When CoNi$_{3}$Rh$_{3}$ in P6$_{3}$/m is calculated with r2SCAN, the mean Bader charge (Co) is 0.40 e, the mean Bader charge (Ni) is 0.10 e and the mean Bader charge (Rh) is -0.24 e. We ran r2SCAN on K2NaNpO5 in Immm and found that its mean Bader charge (K) is 0.85 e, its mean Bader charge (Na) is 0.92 e, its mean Bader charge (Np) is 2.89 e and its mean Bader charge (O) is -1.10 e. We ran r2SCAN on MoPd2Ge3 in Pmc21 and found that its mean Bader charge (Mo) is 0.50 e, its mean Bader charge (Pd) is -0.40 e and its mean Bader charge (Ge) is 0.10 e. When La$_{6}$Ru$_{2}$Sn in C2/m is calculated with r2SCAN, the mean Bader charge (La) is 0.85 e, the mean Bader charge (Ru) is -1.64 e and the mean Bader charge (Sn) is -1.80 e. We ran r2SCAN on ZnO in Pbca and found that its mean Bader charge (Zn) is 1.29 e and its mean Bader charge (O) is -1.29 e. We ran r2SCAN on Li$_{2}$CdPb in Fm$\bar{3}$m and found that its mean Bader charge (Li) is 0.86 e, its mean Bader charge (Cd) is -0.53 e and its mean Bader charge (Pb) is -1.18 e. When Zr$_{3}$Ir$_{6}$Si$_{5}$ in Pmmn is calculated with r2SCAN, the mean Bader charge (Zr) is 1.80 e, the mean Bader charge (Ir) is -1.71 e and the mean Bader charge (Si) is 0.97 e. We ran r2SCAN+rVV10 on Pt$_{2}$SbS$_{6}$ in C2/m and found that its mean Bader charge (Pt) is 0.53 e, its mean Bader charge (Sb) is 1.44 e and its mean Bader charge (S) is -0.42 e. We ran r2SCAN on HfVB$_{4}$ in P6/mmm and found that its mean Bader charge (Hf) is 1.65 e, its mean Bader charge (V) is 1.33 e and its mean Bader charge (B) is -0.74 e. We ran r2SCAN on GdHPo in P$\bar{6}$m2 and found that its mean Bader charge (Gd) is 1.69 e, its mean Bader charge (H) is -0.64 e and its mean Bader charge (Po) is -1.05 e. We ran r2SCAN on Pd$_{7}$InGe$_{2}$ in I4/mmm and found that its mean Bader charge (Pd) is -0.26 e, its mean Bader charge (In) is 0.82 e and its mean Bader charge (Ge) is 0.51 e. We ran r2SCAN+rVV10 on C$_{18}$H$_{10}$Cl$_{2}$N$_{4}$O$_{4}$ in P$\bar{1}$ and found that its mean Bader charge (C) is 0.50 e, its mean Bader charge (H) is 0.11 e, its mean Bader charge (O) is -1.14 e, its mean Bader charge (N) is -1.28 e and its mean Bader charge (Cl) is -0.24 e. We ran r2SCAN on Mg$_{4}$Pt$_{5}$Sn$_{6}$ in R3m and found that its mean Bader charge (Mg) is 1.60 e, its mean Bader charge (Pt) is -1.86 e and its mean Bader charge (Sn) is 0.48 e. When YCu$_{5}$Zn$_{7}$ in Imm2 is calculated with r2SCAN, the mean Bader charge (Y) is 1.69 e, the mean Bader charge (Cu) is -0.30 e and the mean Bader charge (Zn) is -0.02 e. We ran r2SCAN on Sr$_{2}$PtO$_{4}$ in Cmce and found that its mean Bader charge (Sr) is 1.60 e, its mean Bader charge (Pt) is 1.54 e and its mean Bader charge (O) is -1.18 e. We ran r2SCAN+U on CaTiF5 in C2/c and found that its mean Bader charge (Ca) is 1.72 e, its mean Bader charge (Ti) is 2.22 e and its mean Bader charge (F) is -0.79 e.